Simulation summary

When a neutral Ta vacancy in Sr2TaNbO6 (space group P4/mmm, No. 123) (40-atom cell) is calculated with r2SCAN, the DOS within ~0.4 eV of E_F is 0.153 states/eV per atom.
When Sc3RhGaAl2SnGe (space group Pm, No. 6) is calculated with PBEsol, the DOS within ~0.4 eV of E_F is 0.367 states/eV per atom, the Voigt–Reuss–Hill shear modulus is 68.06 GPa, the VRH-averaged elastic modulus E is 167.5 GPa, the highest Gamma-point phonon wavenumber of the calculated cell is 357.2 cm-1, the alloy formation enthalpy from the Amm2 parent compounds Sc3RhGaAl2Ge2 and Sc3RhGaAl2Sn2 is 7.826 meV/atom and the isotropic Poisson ratio (VRH) is 0.230.
When neutral antisite Ni on the B sublattice in CaLaPt2Ni6B2 (space group P6/mmm, No. 191) (36-atom cell) is calculated with r2SCAN (remark: doubtful: the average over energy may be far from the value at the Fermi level itself, and can even change the other way), the DOS within ~0.4 eV of E_F is 0.631 states/eV per atom.
We ran r2SCAN+rVV10 on a neutral Ru vacancy in ScRuRh2B (space group P4/mmm, No. 123) (30-atom cell) and found that its DOS within ~0.4 eV of E_F is 0.604 states/eV per atom.
When a Si dopant on an Al site (4-fold site) in In4Al2N5As (space group Cm, No. 8) (1 in 6) is calculated with HISS, the DOS within ~0.4 eV of E_F is 0.060 states/eV per atom.
We ran HSE06 on Ni substituting for Au in Au (space group Im-3m) (6.25% Ni) and found that its DOS within ~0.4 eV of E_F is 0.295 states/eV per atom.
We ran PBEsol on rock-salt indium(II) selenide (space group Fm-3m, No. 225) and found that its DOS within ~0.4 eV of E_F is 0.437 states/eV per atom.
When SrAg2Al5 (space group Immm, No. 71) is calculated with r2SCAN, the DOS within ~0.4 eV of E_F is 0.275 states/eV per atom.
We ran r2SCAN on LaCoRhPt3 (space group Imma, No. 74) (remark: not the ground state) and found that its DOS within ~0.4 eV of E_F is 0.760 states/eV per atom, its electron spin polarization in an energy window around E_F is -19.31 %, its Voigt–Reuss–Hill shear modulus is 49.61 GPa, its VRH-averaged elastic modulus E is 135.4 GPa, its largest atomic spin magnetic moment is 2.189 μB and its alloy formation enthalpy from the Cmmm parent compounds LaRh2Pt3 and LaCo2Pt3 is 20.85 meV/atom.
We ran BEEF-vdW on a Pb dopant on an Y site (8-fold site) in Y5Si3 (space group P6_3/mcm, No. 193) (1 in 30) and found that its DOS within ~0.4 eV of E_F is 0.660 states/eV per atom.
When an Y dopant on a Pt site in WPt2 (space group Immm, No. 71) (1 in 18) is calculated with HSE06, the DOS within ~0.4 eV of E_F is 0.452 states/eV per atom.
When a S dopant on a Se site in YBiSe (space group P4/nmm, No. 129) (25% S) is calculated with HSE06 (remark: doubtful: the k-mesh, or the interpolation on it, may be too coarse), the DOS within ~0.4 eV of E_F is 0.056 states/eV per atom.
We ran r2SCAN+SOC on W2AgCuAl8 (space group P312, No. 149) and found that its DOS within ~0.4 eV of E_F is 0.464 states/eV per atom.
We ran OFR2 on Rh2Sn3Pb (space group Fmm2, No. 42) and found that its DOS within ~0.4 eV of E_F is 0.448 states/eV per atom.
We ran r2SCAN on neutral antisite Nb on the As sublattice in Nb5SiAs2 (space group C2/c, No. 15) (32-atom cell) and found that its DOS within ~0.4 eV of E_F is 0.531 states/eV per atom.
We ran LDA on a Hf dopant on a Mn site in Heusler Co2MnGa (space group Fm-3m, No. 225) (25% Hf) and found that its DOS within ~0.4 eV of E_F is 0.598 states/eV per atom, its electron spin polarization in an energy window around E_F is 51.85 %, its total spin magnetic moment of the cell is 13.11 μB and its largest atomic spin magnetic moment is 2.620 μB.
When neutral interstitial N in IrCo6Pt (space group P-6m2, No. 187) (24-atom cell) is calculated with PBEsol, the DOS within ~0.4 eV of E_F is 1.125 states/eV per atom, the electron spin polarization in an energy window around E_F is -23.29 % and the largest atomic spin magnetic moment is 1.698 μB.
When Sb substituting for Si in Nb3Si2 (space group P4/mbm) (1 in 12) is calculated with PBEsol, the DOS within ~0.4 eV of E_F is 0.612 states/eV per atom.
When Mg2MnAu9 (space group P4/mmm, No. 123) is calculated with r2SCAN, the DOS within ~0.4 eV of E_F is 0.289 states/eV per atom, the electron spin polarization in an energy window around E_F is -11.65 % and the largest atomic spin magnetic moment is 4.479 μB.
When HfTiZr6Pd4 (space group I4mm) is calculated with r2SCAN-L, the DOS within ~0.4 eV of E_F is 0.757 states/eV per atom and the alloy formation enthalpy from the P4mm parent compounds HfZr3Pd2 and TiZr3Pd2 is 3.891 meV/atom.
When NbWAl6 (space group C2/m, No. 12) is calculated with optB88-vdW, the DOS within ~0.4 eV of E_F is 0.390 states/eV per atom.
We ran HSE06 on a Pd dopant on a Co site (site 2 of 2) in Co4PtNi15 (space group P4/mmm, No. 123) (25% Pd) (remark: doubtful: the cell isn't fully relaxed) and found that its DOS within ~0.4 eV of E_F is 0.412 states/eV per atom, its electron spin polarization in an energy window around E_F is -43.75 %, its total spin magnetic moment of the cell is 19.64 μB and its largest atomic spin magnetic moment is 2.220 μB.
When Co substituting for Cu in LaScCu4 (space group Cmmm) (1 in 16) is calculated with r2SCAN+rVV10, the DOS within ~0.4 eV of E_F is 0.653 states/eV per atom.
We ran HSEsol on a Sb dopant on a Ge site (8-fold site) in Ca2ScPd4Ge3 (space group P-4m2, No. 115) (16.7% Sb) and found that its DOS within ~0.4 eV of E_F is 0.413 states/eV per atom.
When a neutral Ni vacancy in Rh4Ni (space group I4/mmm, No. 139) (25-atom cell) is calculated with PBEsol, the DOS within ~0.4 eV of E_F is 1.504 states/eV per atom.
When a neutral Mo-on-Zr antisite (site 2 of 2) in Zr3Nb2MoN6 (space group P-6m2) (48-atom cell) is calculated with SG4, the DOS within ~0.4 eV of E_F is 0.413 states/eV per atom.
When NbAl17 (space group R3m, No. 160) is calculated with HSE06, the DOS within ~0.4 eV of E_F is 0.314 states/eV per atom.
When Fe6SiSn2 (space group P-62m, No. 189) is calculated with TASK, the DOS within ~0.4 eV of E_F is 0.646 states/eV per atom, the electron spin polarization in an energy window around E_F is -46.74 % and the largest atomic spin magnetic moment is 2.730 μB.
We ran LDA on Sc7BiTe2Se2 (space group P1, No. 1) (far pair) and found that its DOS within ~0.4 eV of E_F is 0.927 states/eV per atom.
We ran r2SCAN on Au substituting for Ni in CoNi (space group P-6m2) (12.5% Au) and found that its DOS within ~0.4 eV of E_F is 0.944 states/eV per atom, its electron spin polarization in an energy window around E_F is -70.80 %, its total spin magnetic moment of the cell is 19.99 μB and its largest atomic spin magnetic moment is 1.990 μB.
When PdF5 (space group C2/c) is calculated with rev-vdW-DF2, the DOS within ~0.4 eV of E_F is 0.883 states/eV per atom.
We ran BEEF-vdW on Pt2Ge (space group P31m, No. 157) and found that its DOS within ~0.4 eV of E_F is 0.245 states/eV per atom.